Crystal & Case & Method & Remark & Result \\
\hline
C on Si's site with added F near the interface of nitrided SiO2 on the polar faces of 4H-SiC & 0.7 Å into the 4H-SiC from interface 1, the Si face, (0001), of 4H-SiC against nitrided SiO2 & HSE06 & one site in one model; this method missed its lab check & isotropic hyperfine constant a_iso for C1̄3 on the atom carrying the most spin, charge state 0 88.5 MHz \\
C_O with added H near the a-HfO₂/a-In₃GaZn₂O₈ interface & 6.4 Å into the amorphous In3GaZn2O8 from interface 2 & HSE06 & one site in one model; this method missed its lab check & isotropic hyperfine constant a_iso for C1̄3 on the atom carrying the most spin, charge state +4 153.4 MHz \\
substitutional C on the Si site near the Al₂O₃/4H-SiC(0001) interface & 0.6 Å into the 4H-SiC from interface 2, the C face, (000-1), of 4H-SiC against Al2O3, at a site bonded to 4 C & HSE06 & one site in one model; this method missed its lab check & isotropic hyperfine constant a_iso for C1̄3 on the atom carrying the most spin, charge state +1 204.2 MHz \\